First-principles data

When interstitial H near the interface of HfO2 on GaN(0001) (1.0 Å into the amorphous HfO2 from interface 1, the Ga face, (0001), of GaN against HfO2, bonded to 1 O at charge +1, bonded to 2 Hf at charge -1) is calculated with TASK (remark: one site in one model; the H stays a proton, with its electrons on the stack's own atoms; not converged with the cell's size; the same calculation in HSE06 missed its lab check), the defect effective U parameter centered on charge state 0 is -2.71 eV.

When a near-interface Ga vacancy, Al2SiO5 on (0001) GaN (4.1 Å into the GaN from interface 2, the N face, (000-1), of GaN against Al2SiO5, at a site bonded to 4 N) is calculated with TASK (remark: one site in one model; the defect moves or rebonds away from this site; not converged with the cell's size; the same calculation in HSE06 missed its lab check), the defect effective U parameter centered on charge state +2 is -0.14 eV and the defect effective U parameter centered on charge state +1 is 0.27 eV.

When interstitial hydrogen near the interfaces of SiO2 with the two polar faces of 4H-SiC (model 3) (2.4 Å into the amorphous SiO2 from interface 2, the C face, (000-1), of 4H-SiC against SiO2, bonded to 1 O at charge +1, bonded to 1 O at charge -1) is calculated with hybrid DFT (HSE06) (remark: one site in one model; includes a wider rearrangement of the stack; its rebonding leaves an atom further out short of a bond; involves a charge that breaks a bond of the interface's own; the H stays a proton, with its electrons on the stack's own atoms; its depth differs with its charge; this method missed its lab check), the defect effective U parameter centered on charge state 0 is 0.89 eV.

We ran HISS on a threefold-coordinated Ga atom with one dangling bond and three N neighbours, near the interface between Si3N4 and GaN(1-100) (0.6 Å into the GaN from interface 1) (remark: one site in one model; the same calculation in HSE06 failed its lab check on Si and SiC) and found that its defect effective U parameter centered on charge state 0 is 0.72 eV.

When an O vacancy near the interface of Al2O3 on Ge(001) (0.4 Å into the amorphous Al2O3 from interface 1, the upper (001) face of Ge against Al2O3, at a site bonded to 1 Al + 2 Ge) is calculated with DFT (r2SCAN) (remark: one site in one model; includes a wider rearrangement of the stack; the carrier is trapped on other atoms nearby; its rebonding leaves an atom further out short of a bond; not converged with the cell's size; the same calculation in HSE06 missed its lab check), the defect effective U parameter centered on charge state -1 is -0.31 eV.

We ran DFT (r2SCAN) on oxygen vacancy near the a-ZrO2/a-SiO2 interface (0.6 Å into the amorphous ZrO2 from interface 2, at a site bonded to 1 Si + 2 Zr) (remark: one site in one model; includes a wider rearrangement of the stack; not converged with the cell's size; the same calculation in HSE06 missed its lab check) and found that its defect effective U parameter centered on charge state -1 is 0.21 eV.

We ran HISS on an O vacancy near the interface of amorphous Al2O3 on monolayer MoS2 (3.8 Å into the amorphous Al2O3 from interface 2, at a site bonded to 3 Al) (remark: one site in one model; a nearby site is lower; a lower state of another sort isn't counted; not converged with the cell's size; a lower structure may be missing; the same calculation in HSE06 missed its lab check) and found that its defect effective U parameter centered on charge state +1 is 0.52 eV.

We ran DFT (r2SCAN) on a Si vacancy near the interface of HfO2/SiO2 on Si(110) (2.8 Å into the Si from interface 1, the upper (110) face of Si against SiO2, at a site bonded to 4 Si) (remark: one site in one model; the same calculation in HSE06 missed its lab check) and found that its defect effective U parameter centered on charge state -1 is -0.16 eV.